We ran DFT-PBEsol on NbVCrCo (space group I4/mmm) and found that its bulk elastic modulus is 215 GPa.
We ran DFT (LDA) on neutral Ga_As (site 4 of 4) in GaAl₆P₃As₄ (space group Imm2) (28-atom cell, from the pure elements) (remark: doubtful: it includes the strain energy of another functional's geometry) and found that its E_f is 2.89 eV.
We ran SG4 on a sheet of BiNO4 (space group Aem2) (1 layer) and found that its ionization potential is 8.07 eV.
We ran DFT (LDA) on Sn₄Se₃STe₄ (space group Cm) (remark: doubtful: it includes the strain energy of another functional's geometry) and found that its formation energy is -0.22 eV/atom.
We ran TM on Sn3TeSeS2 (space group P-1) and found that its electronic DOS in a window of about ±0.4 eV centered on the Fermi energy is 0.350 states/eV per atom.
We ran rVV10 on Cu_Ti in ZrTiTe₄ (space group P2/m) (1 in 4) and found that its electronic DOS in a window of about ±0.4 eV centered on the Fermi energy is 0.515 states/eV per atom.
When a two-dimensional crystal of BiTeCl (space group P6₃mc) (1 layer) is calculated with rev-vdW-DF2 (remark: doubtful), the CBM depth below vacuum is 4.23 eV.
We ran r2SCAN+D3(BJ) on neutral Mg_Cd in MgCdZn₂Se₄ (space group P3m1) (32-atom cell, from the pure elements) and found that its E_f is -1.53 eV.
When NbRh (space group P2/m) is calculated with DFT (LDA), the electronic DOS in a window of about ±0.4 eV centered on the Fermi energy is 0.973 states/eV per atom.
When the (100) surface of Ga₅NP₄ (space group Imm2) (7.4 Å film) is calculated with DFT (LDA), the CBM depth below vacuum is 4.08 eV.
We ran PBEsol+DMFT on neutral V_H (site 2 of 2) in tetragonal Mg₂CoH₅ (32-atom cell) and found that its maximum long-time d-shell magnetic moment in the paramagnetic phase is 0.328 μ_B and its largest equal-time local magnetic moment of any d shell is 1.204 μ_B.
We ran DFT (r2SCAN) on S_O (next to 1 Fe) in K₂NaFeO₃ (space group Cmme) (1 in 12) and found that its substitution energy is 1.25 eV.
We ran DFT (r2SCAN) on S_Se (4-fold site) in BaMgCuSe₃ (space group Cmcm) (1 in 18) and found that its lattice constant a is 4.104 angstrom, its b-axis length is 13.52 angstrom, its c-axis lattice parameter is 10.39 angstrom, its mean distance between the dopant and its 4 nearest neighbours is 2.459 angstrom and its atomic volume change ΔΩ/Ω_0 is -0.857 %.
We ran DFT-PBEsol on Cu_Pd in Mg₂PdO₄ (space group Cmmm) (1 in 4) and found that its net spin magnetisation per cell is 1 μ_B and its largest atomic spin magnetic moment is 0.403 μ_B.
We ran revTPSS on neutral V_Se in Pb₄S₃Se (space group Cmmm) (32-atom cell) and found that its calculated occupied-unoccupied gap is 0.000 eV.
We ran DFT (r2SCAN) on As substituting for Te in Ti2Te3 (space group R-3) (1 in 18) and found that its electronic DOS in a window of about ±0.4 eV centered on the Fermi energy is 0.704 states/eV per atom.